Calculated properties

[r2SCAN] sodium metastannate (Na₂SnO₃) (#12), metal: Na, start: crystal: reduction limit V_red (vs. Na) = 0.38 V, Na capacity of the first reduction step = 252 mAh/g, oxidation potential vs. Na metal = 2.97 V, theoretical Na capacity of the first oxidation plateau = 252 mAh/g, ESW width vs Na = 2.59 V